Rh$_3$Ni$_3$Cu (space group Cm, monoclinic) / hybrid DFT (HSE06) / net spin moment: 0.63 μ_B/atom
CrRh2Ge (space group I4/mmm) / MACE-MPA-0 (machine-learned potential) / V/N: 13.8 Å³/atom